Calculated properties

We ran SevenNet-l3i5 (machine-learned potential) on CoNi2Sn (space group P4/mmm) and found that its V/N is 13.0 Å³ per atom.
We ran PBEsol on GaAlN2 (space group Cm) (-0.75% biaxial strain in the (100) plane) and found that its hole effective mass m_h* harmonically averaged over directions is 0.636 m₀, its strain-induced change in total energy is 1.770 meV/atom and its average in-plane normal stress (+ tensile, − compressive) is -3.392 GPa.
We ran HSE06 on NpAl3 (space group Pm-3m) (+4.5% uniaxial strain along [110]) (remark: not the ground state) and found that its net magnetic moment μ is 1.01 μ_B/atom.
When lanthanum platinum tin silicide (LaPtSnSi) (space group Cmcm) is calculated with PET-OMat-S (machine-learned potential), the ΔH_f is -0.99 eV atom⁻¹.
When Co₃Pt₄Cu₅ intermetallic (space group P3m1) (+0.75% uniaxial strain along [11-20]) is calculated with PBEsol, the net magnetic moment μ is 0.47 μ_B/atom.
We ran WC on rock-salt NbC (space group Fm-3m) (+2.25% shear strain between [110] and [001]) and found that its strain-induced change in total energy is 2.958 meV/atom and its shear stress τ is 3.932 GPa.
We ran LDA on MoPt₄S₆Se₄ (space group P3m1) and found that its density of states N(E) averaged over approximately E_F ± 0.4 eV is 0.280 states/eV per atom.
We ran r²SCAN on SnSiO₄ (space group F4̄3m) and found that its lowest zone-center optical phonon frequency (negative if imaginary) is -115.5 1/cm.
We ran PBEsol on Ba₄Mg₃Cd intermetallic (space group P4/mmm) and found that its V/N is 38.2 Å³ per atom.
When NiSbO2 (space group C2221) (no spin) is calculated with v2-sregTM, the density of states N(E) averaged over approximately E_F ± 0.4 eV is 0.638 states/eV per atom.
We ran LDA on arsenic trioxide (As₂O₃) (space group R3m) (-2% uniaxial strain along [1-100]) (remark: doubtful: it relaxed to a cell whose proportions differ from the given one's by over 8%) and found that its CBM effective mass is 0.46 m₀.
When strontium rhodium phosphide (SrRh₄P₃) (space group P4/mmm) is calculated with MACE-MPA-0 (machine-learned potential), the isotropic shear modulus μ (Hill approximation) is 38.41 GPa, the VRH Young's modulus is 100.8 GPa, the C11 is 205.4 GPa, the C12 is 93.63 GPa, the C13 is 49.87 GPa and the C33 is 92.09 GPa.
We ran rev-vdW-DF2 on Bi₈TeSe₃S₂ (space group Pm) and found that its calculated E_gap is 0.00 eV.
We ran PBEsol on manganese chromium boride (MnCrB₈) (space group P2/m) and found that its net magnetic moment μ is 0.06 μ_B/atom.
We ran BEEF-vdW on Mg₂Hg₆S₅Se₃ (space group P3m1) (-1.2% biaxial strain in the (11-20) plane) and found that its strain-induced change in total energy is 1.449 meV/atom and its average in-plane normal stress (+ tensile, − compressive) is -0.689 GPa.
When C₆H₄ClNO (space group P2₁) (at 1 GPa) is calculated with HSE06+D3(BJ) (remark: doubtful), the CBM effective mass is 5.93 m₀.
As measured, unstrained SiO2 (amorphous, fused silica) has a band gap of 9.0 eV (298 K). We ran B3PW91 on silica (SiO₂) (space group P4₂/mnm) (on the lattice of GeO2) and found that its calculated E_gap is 4.61 eV.
When C₃H₅I₅NNb (space group Pna2₁) is calculated with r2SCAN+D3(BJ), the D_calc is 3.615 g/cm3, the mean NN distance is 1.720 Å, the lattice constant a is 15.06 Å, the cell length b is 10.40 Å, the c-axis length is 9.174 Å and the mean distance between the I site and its first-shell neighbors is 2.720 Å.
We ran r²SCAN on Zr6CN5 (space group C2/m) (+1% uniaxial strain along [010]) and found that its density of states N(E) averaged over approximately E_F ± 0.4 eV is 0.277 states/eV per atom, its strain-induced change in total energy is 1.461 meV/atom and its uniaxial stress (+ tensile, − compressive) is 3.881 GPa.
We ran PBEsol on Ga₃Al₃N₄As₂ (space group P3m1) (on the lattice of Ga3Al3N4P2) and found that its density of states N(E) averaged over approximately E_F ± 0.4 eV is 0.133 states/eV per atom.
When C₁₂Cl₈N₄S₂ (space group C2/m) (at 2 GPa) is calculated with HSE06+D3, the V/N is 15.5 Å³ per atom.
When Cu₂ZnSiTe₃S (space group Pc) is calculated with PET-MAD-S 1.6+D3(BJ) (machine-learned potential), the lowest zone-center optical phonon frequency (negative if imaginary) is 41.16 1/cm.
We ran PET-OMat-S (machine-learned potential) on Mg₅PrY₂ intermetallic (space group I4/mmm) and found that its V/N is 26.8 Å³ per atom.
When strontium lead molybdenum oxide (SrPbMo₂O₈) (space group I4̄) (+0.8% uniaxial strain along [001]) is calculated with PBEsol, the V/N is 14.6 Å³ per atom.
When C₃H₃BrN₂S₃ (space group P2₁/m) is calculated with HSEsol, the calculated E_g (direct) is 2.349 eV.
When magnesium cadmium zinc sulfide (Mg₂CdZnS₄) (space group P3m1) (+1.2% biaxial strain in the (0001) plane) is calculated with r²SCAN, the V/N is 22.8 Å³ per atom.
When AgGe₂P₃ (space group Imm2) is calculated with HSE06, the bulk modulus B_0 is 80 GPa.
When Cs2UI6 (space group P-3m1) is calculated with PBEsol, the D_calc is 5.233 g/cm3, the mean NN distance is 3.212 Å, the lattice constant a is 8.240 Å, the c-axis length is 6.828 Å and the mean distance between the I site and its first-shell neighbors is 2.972 Å.
When tungsten vanadium selenide (W₃VSe₈) (space group P6̄m2) (+1.6% biaxial strain in the (10-10) plane, other dimensions held) is calculated with PBEsol+DMFT, the maximum long-time d-shell magnetic moment in the paramagnetic phase is 0.625 μ_B, the largest instantaneous d-electron local moment is 1.892 μ_B and the QP mass enhancement is 1.576.
In the lab, CO2 (solid, Pa-3) at ambient pressure shows a density of 1.53 g/cm³. We ran HSE06+D3 on carbon dioxide (CO₂) (space group Pbcn) (at 0.5 GPa) and found that its lattice constant a is 4.761 Å, its cell length b is 6.289 Å, its c-axis length is 5.840 Å, its D_calc is 1.672 g/cm3, its mean NN distance is 1.162 Å and its minimum first-shell coordination distance d_min of O is 1.162 Å.
We ran PBEsol on sulfur (S) (space group Pm3̄m) (at 1.5 GPa) (remark: doubtful) and found that its average Fermi velocity is 15.23 10⁵ m/s.
When titanium hafnium oxide (Ti₂Hf₂O₇) (space group C2/m) is calculated with LDA, the net magnetic moment μ is 0.18 μ_B/atom.